Calculated properties

Crystal	System	Theory	Remark	Result
rutile (TiO2)	Pd_Ti, charge +1, spin 1/2, about C1 symmetry, nucleus: Ti with 6 O at 1.82 to 2.19 Å, 2.19 Å from the atom with the most spin	DD-PBE0 on HSE06 geometries	hardly checked against measurements for such a metal; a lower, rearranged state exists	isotropic hyperfine parameter a for ⁴⁷Ti 1.78 MHz; dipolar hyperfine constant T for ⁴⁷Ti (A∥ = a_iso + 2T) -0.10 MHz
amorphous Ga2O3 (a-Ga2O3)	O atom (bonded to 3 Ga; 2.53 Å from the defect) at interstitial H (charge -1; as a hydroxyl; nearest metals Ga at 2.4 Å, Ga at 2.5 Å, Ga at 2.7 Å, Ga at 2.7 Å and Ga at 2.8 Å)	r2SCAN	not checked against measurements; a learned potential made the glass; metals trap two of the electrons; without the cell's charged background, about 0.2 eV higher per unit of positive charge; with the core hole its sign may differ	O 1s binding energy shift in the initial-state approximation, relative to the O mean in the pristine film 0.04 eV; defect-induced initial-state shift in the O 1s binding energy of the same atom -0.25 eV
F-43m InP containing 6.1×10²⁰ cm⁻³ of N_P defects (3.12% of P sites)	non-SOC calculation, ordered array of charge-neutral dopants, undoped r2SCAN+rVV10 cell parameters	LAK on r²SCAN geometries	the same calculation in HSE06 missed its lab check	computed doped-minus-undoped band gap difference using the host-like band edges -0.454 eV
V_O plus 2 N replacing 2 neighboring O, near the a-HfO2/a-InGa3Zn2O8 heterointerface	0.2 Å from interface 1 on the amorphous HfO2 side	r2SCAN	one site in one model; a metastable level in HSE06; the glass itself may hold the carrier; a lower electronic state wasn't relaxed; a nearby site is lower; a lower state of another sort isn't counted; includes a wider rearrangement of the stack; the same calculation in HSE06 missed its lab check	(+5/+4) charge transition level above the VBM of amorphous InGa3Zn2O8 0.65 eV
amorphous multicomponent oxide with In, Ga and Zn cations in a mole ratio of 2:3:1	O atom (bonded to 1 In and 2 Ga; to 2 In and 1 Ga without the defect; 3.57 Å from the defect) at an O vacancy (charge +2; the missing O was bonded to 1 In and 2 Ga; nearest metals In at 1.9 Å, Ga at 2.5 Å, Ga at 2.6 Å, Ga at 3.0 Å and Ga at 3.3 Å)	HSE06 on r²SCAN geometries	such values missed their lab check; a learned potential made the glass	¹⁷O NMR quadrupolar coupling parameter C_Q 6.16 MHz
amorphous In-Ga-Zn oxide (In:Ga:Zn = 1:4:1)	In atom (bonded to 5 O; to 6 O without the defect; 2.60 Å from the defect) at an O vacancy (charge +2; the missing O was bonded to 1 In and 2 Ga; nearest metals Ga at 2.6 Å, In at 2.6 Å, Ga at 2.8 Å, Ga at 3.0 Å and Ga at 3.2 Å)	HSE06 on r²SCAN geometries	such values missed their lab check, which had only other elements; a learned potential made the glass; the sign means little, as η is near 1	¹¹⁵In quadrupolar coupling constant C_Q 267 MHz
Al2O3/SiO2 on Si(001)	O atom (bonded to 2 Si at 1.62 to 1.68 Å with an angle of 132°; 3.5 Å from the defect's centre; 0.8 Å into the amorphous SiO2 from the Si/SiO2 interface at the channel's upper face) at a Si dangling bond (backed by three Si) (charge -1; 0.2 Å into the Si from the Si/SiO2 interface at the channel's upper face) in a stack	HSE06	one small model of the interface	O IAO charge (ground state) -0.91 e
acetic acid adsorbed on Ge(111), with one H on each top Ge atom	associative (non-dissociative) adsorption at 0.80 nm⁻²	r²SCAN+rVV10	-	adsorbate net charge from Bader analysis -0.03 e; VL shift upon adsorption -0.21 eV
Ta monomer on Al(100)	-	r²SCAN+rVV10	a lower site may have been missed; the adatom is metastable, as it's lower once it enters or rearranges the surface	minimum adatom–Al distance in the ground-state adsorption geometry 2.58 angstrom; adatom height at the lowest-energy site, relative to the outermost atom of the clean surface 1.23 angstrom; absolute value of the Hirshfeld-projected spin moment on the adatom, most stable site 0.62 μ_B
bare TiN(100)	adsorbed product of the step TaCl5 → TaCl4* + Cl*, coverage 0.86 per nm²	r²SCAN on r²SCAN+rVV10 geometries	the product may have lower forms	surface work function in the presence of the adsorbate 4.16 eV
V_In defect in the vicinity of the interface between Al2O3 and the As-terminated (001) surface of In0.5Ga0.5As	8.4 Å into the In0.5Ga0.5As from interface 2, lower As-terminated (001) In0.5Ga0.5As surface against Al2O3, 4 As nearest neighbours	HSE06	one site in one model; a metastable level; the defect moves or rebonds away from this site; this method missed its lab check	E(+3/+2) − EV, with EV of In0.5Ga0.5As 0.34 eV; Ec − E(+3/+2), In0.5Ga0.5As 0.18 eV; (+3/+2) charge transition level above the VBM of amorphous Al2O3 3.93 eV; trap level (+3/+2) below EC of a-Al2O3 1.51 eV
cubic rocksalt (B1) Zn0.67Mg0.33O doped with zirconium on 4.17% of the cation sites, charge-balanced by vacancies on 4.17% of the cation sites	cell and ions relaxed to zero stress, single Zn28Mg16Zr2O48 SQS cell	HSE06 on r²SCAN+rVV10 geometries	this method missed its lab check	computed energy gap (counting any defect levels) 3.68 eV